Computed values

| Formula | Space group | System | Theory | Remark | Result |
|---|---|---|---|---|---|
| F7Li4V | F-43m | - | r2SCAN+U | - | formation energy -3.17 eV per atom |
| BaLaMgO6Ta | F-43m | - | DFT (r2SCAN) | - | magnetic moment 0.00 μB per atom |
| Au3BiI6 | P-1 | - | r2SCAN+rVV10 | - | calculated least direct gap 1.55 eV |
| Bi3F5O4Th | P2_1/m | compare: mixture | RPBE against the same mixture | - | energy in RPBE above the mixture of its competing phases 16 meV per atom |
| AuNTm3 | Cmcm | - | DFT (r2SCAN) | 4f levels left out | calculated band gap 0.00 eV |
| Ca2Cl6Ra | P-31m | - | r2SCAN+rVV10 | - | formation energy -2.81 eV per atom |
| CaMo2O8Ra | P-3m1 | - | hybrid DFT (HSE06) | - | magnetic moment 0.00 μB per atom |
| BaS2O7 | C2 | - | hybrid DFT (HSE06) | - | formation energy -1.84 eV per atom |
| Al2La3Sm | Fmm2 | - | DFT (r2SCAN) | 4f levels left out | calculated band gap 0.00 eV |
| CrNNaO | I2_12_12_1 | - | r2SCAN+rVV10 | - | magnetic moment 0.50 μB per atom |
| HfPt2Th | P2_1/m | treated as non-magnetic | DFT (r2SCAN) | - | formation energy -1.24 eV per atom |
| MoIBr2 | Cmcm | - | r2SCAN+U | - | calculated least direct gap 2.62 eV |